DFT results

molybdenum triiodide [Pmmn]; r2SCAN+rVV10; modulus of rigidity (G): 8 GPa; Young's modulus (Y): 20 GPa
Co17Al15 [P4/mmm]; r²SCAN; modulus of rigidity (G): 117 GPa; Young's modulus (Y): 289 GPa
Ga2Zn2O5 [Imm2]; r²SCAN; modulus of rigidity (G): 29 GPa; Young's modulus (Y): 79 GPa
CdSc8Hf3Zr4N16 [R3m]; r²SCAN; modulus of rigidity (G): 167 GPa; Young's modulus (Y): 403 GPa
MgTe9 [C2]; r²SCAN; modulus of rigidity (G): 12 GPa; Young's modulus (Y): 31 GPa
FeAlO2(OH)2 [Pmn21]; r2SCAN+rVV10; modulus of rigidity (G): 61 GPa; Young's modulus (Y): 154 GPa
Ti3Ga3Na4O12Cl [P-43n]; r²SCAN; modulus of rigidity (G): 18 GPa; Young's modulus (Y): 48 GPa
AuPt2Zr2YSb4 [I-42d]; r²SCAN; modulus of rigidity (G): 47 GPa; Young's modulus (Y): 124 GPa
Ga4Te3Se3 [P1]; r2SCAN+rVV10; modulus of rigidity (G): 21 GPa; Young's modulus (Y): 51 GPa
β-manganese dioxide [P42/mnm]; r2SCAN+U; modulus of rigidity (G): 118 GPa; Young's modulus (Y): 306 GPa
SnIn2CdP4 [I-4]; r²SCAN; modulus of rigidity (G): 33 GPa; Young's modulus (Y): 85 GPa
IrKAs [P4/nmm]; r²SCAN; modulus of rigidity (G): 15 GPa; Young's modulus (Y): 38 GPa
TcMoZr2 [Fm-3m]; GGA-PBEsol; modulus of rigidity (G): 44 GPa; Young's modulus (Y): 121 GPa
HgCsP [Cmcm]; r2SCAN+rVV10; modulus of rigidity (G): 7 GPa; Young's modulus (Y): 20 GPa
HgAgCa3N3 [I4mm]; r2SCAN+rVV10; modulus of rigidity (G): 48 GPa; Young's modulus (Y): 122 GPa
Pd16Se7 [I-43m]; r²SCAN; modulus of rigidity (G): 28 GPa; Young's modulus (Y): 79 GPa
NiMn4N5 [I4/m]; r²SCAN; modulus of rigidity (G): 138 GPa; Young's modulus (Y): 345 GPa
3R-molybdenum diselenide [R3m]; r2SCAN+rVV10; modulus of rigidity (G): 34 GPa; Young's modulus (Y): 83 GPa
Zn9Cd3Tl8Te16 [P1]; r²SCAN; modulus of rigidity (G): 17 GPa; Young's modulus (Y): 43 GPa
AlCr6Si2B6 [Cmmm]; GGA-PBEsol; modulus of rigidity (G): 171 GPa; Young's modulus (Y): 424 GPa
Li6SbTe2 [P-3m1]; r2SCAN+D4; modulus of rigidity (G): 9 GPa; Young's modulus (Y): 25 GPa
Y2SbTe3 [P-4m2]; r2SCAN+rVV10; modulus of rigidity (G): 35 GPa; Young's modulus (Y): 90 GPa
Ti9Sc8ZnN18 [P-31m]; r²SCAN; modulus of rigidity (G): 182 GPa; Young's modulus (Y): 440 GPa
Hf2Mg2Te4IBr3 [P3m1]; r2SCAN+rVV10; modulus of rigidity (G): 15 GPa; Young's modulus (Y): 36 GPa